According to perturbation theory (r2SCAN), SnCu$_{4}$P$_{10}$ (R3m) (temperature: 600, bands: hse06, carriers: electrons, doping: 19) has an AMSET input high-frequency relative permittivity of 14.3.
At the perturbation theory (r2SCAN) level, Cs2Cu7Nb3Te12 (Imm2) (temperature: 300, bands: hse06, carriers: electrons, doping: 19) shows an AMSET input high-frequency relative permittivity of 7.2.
According to perturbation theory (r2SCAN), Ir$_{3}$SnRh$_{4}$CuBi$_{4}$Te$_{3}$Se$_{8}$ (R3) (temperature: 600, bands: hse06, carriers: electrons, doping: 19) has an AMSET input high-frequency relative permittivity of 25.6.
According to perturbation theory (r2SCAN), Hg$_{2}$Se$_{5}$ (C2) (temperature: 600, bands: hse06, carriers: electrons, doping: 19) has an AMSET input high-frequency relative permittivity of 11.1.
According to perturbation theory (r2SCAN), In4S3 (Pnnm) (temperature: 300, bands: hse06, carriers: electrons, doping: 19) has an AMSET input high-frequency relative permittivity of 9.9.
According to perturbation theory (r2SCAN), Bi$_{2}$Ca$_{3}$Te$_{6}$ (R$\bar{3}$m) has an AMSET input high-frequency relative permittivity of 10.9.
According to perturbation theory (r2SCAN), MgSb$_{2}$ (I4$_{1}$22) (temperature: 600, bands: hse06, carriers: holes, doping: 19) has an AMSET input high-frequency relative permittivity of 13.8.
At the perturbation theory (r2SCAN) level, TaAg$_{3}$Te$_{4}$ (P$\bar{4}$3m) (temperature: 600, bands: hse06, carriers: holes, doping: 19) shows an AMSET input high-frequency relative permittivity of 6.7.